At the MACE-MPA-0 (machine-learned potential) level, a neutral Pd vacancy defect (site 5 of 7) in In₃Pd₁₃ (space group Amm2) (supercell size: 32 atoms, chemical potential limit: Pd-rich) shows a defect formation energy of 1.19 eV.